Simulation summary

## ZnTe (F-43m) with Sb on 3.12% of the Te sites (5.6×10²⁰ cm⁻³), periodic array of neutral dopants, at the undoped r2SCAN+rVV10 lattice, no spin-orbit coupling
TASK on r2SCAN geometries results
remark: not checked against measurements
energy of the conduction valley at L relative to the band edge (undoped host): 0.259 eV
change on doping in the energy of the conduction valley at L relative to the band edge: -0.005 eV